Calculated properties

Formula  Space group  Case  Theory  Remark  Surface energy [J/m2]  experiment
(101)-oriented HfTi$_5$Cr$_6$Ge$_6$ surface  Amm2  -  r²SCAN  -  1.81  -
(110)-oriented TeO$_2$ surface  I$\bar{4}$2d  -  r2SCAN+rVV10  perhaps lowered by a distortion  0.52  -
(20$\bar{1}$)-oriented Sr$_2$CoPd$_2$Si surface  C2/m  -  r²SCAN  -  0.49  -
HgGeSb2  I-42d  (100) surface  r2SCAN+rVV10  -  0.55  -
(110)-oriented chalcopyrite ZnSnN$_2$ surface  I$\bar{4}$2d  -  GGA-PBEsol  -  1.61  -
(01$\bar{1}$1)-oriented α-quartz SiO$_2$ surface  -  -  r²SCAN  -  1.26  SiO2 (quartz, P3121): mean surface energy = 0.78 J/m² (powder)
(10$\bar{1}$1)-oriented AlSi$_3$C$_3$N surface  R3m  -  r²SCAN  may be polar  3.21  -
(100)-oriented cristobalite-type BAsO$_4$ surface  I$\bar{4}$  -  r2SCAN+rVV10  -  0.82  -